DFT results

compound & space group & system & functional & ionization potential (IP) [eV] \\
\hline
(100)-oriented Al2Ga2InSb5 surface & No. 44 & 6.7 Å thick film & PBE+D3 & 4.71 \\
HfSSe & No. 12 & 2D slab, number of layers: 2 & rev-vdW-DF2 & 6.05 \\
HfTiO4 & I-4m2 & (100) surface, 5.8 Å film & PBEsol & 6.67 \\
CdHgS2 & Pmn21 & (100) surface, 12.7 Å film & r2SCAN & 5.95 \\
(100)-oriented IrSbTe surface & No. 29 & 6.4 Å thick film & PBE & 4.81 \\
LiSi2N3 & - & (110) surface slab, ≈9-Å-thick layer with the outermost Li substituted by Cu, indices in the ordered crystal's lattice basis & PBE & 5.26 \\
1T-HfS2 & - & 2D slab, 1 monolayer & LDA & 6.50 \\
(11-20)-oriented GaIn4As5 surface & No. 160 & 8.5 Å thick film & PBEsol & 4.94 \\
(010)-oriented HfSiO4 surface & No. 65 & 12.9 Å thick film & PBE & 7.18 \\
(010)-oriented NbTaO5 surface & No. 11 & 9.6 Å thick film & HSE06@PBE & 7.36 \\
zircon (ZrSiO4) & - & (110)-oriented surface, 7.0 Å thick film & PBEsol & 7.80 \\
(11-20)-oriented Y2SSe2 surface & No. 187 & 8.8 Å thick film & PBE & 4.10 \\